{"compound": "GaTl2LiF6 (11-20)", "space_group": "No. 164", "system": "t_film = 11.7 Å", "method": "DFT (r2SCAN)", "valence band maximum below the vacuum level [eV]": 7.52}
{"compound": "RhSbS3", "system": "Ir-on-Rh substitution (Ir_Rh) in a sheet, on 1 of 8 sublattice sites", "method": "r2SCAN+rVV10", "valence band maximum below the vacuum level [eV]": 5.20}
{"compound": "Cd2Tl3I7 (010)", "space_group": "No. 55", "system": "t_film = 22.1 Å", "method": "DFT (LDA)", "valence band maximum below the vacuum level [eV]": 5.72}
{"compound": "Sb2SeTe2", "space_group": "No. 11", "system": "freestanding sheet, 2L", "method": "HSE06+D3", "valence band maximum below the vacuum level [eV]": 5.12}